Calculated properties

CdMgSi2Sb2As2 (#5) by PET-OMAD-S (machine-learned potential) => K0 53 GPa
Al3Nb2Hf2 (#191) by DFT-HSE06 => K0 140 GPa
Mg2Cd2SeS3 (Imm2) by DFT-PBEsol => K0 78 GPa
CdMgPt4La4 (#12) by PET-MAD-S 1.6 (machine-learned potential) => K0 73 GPa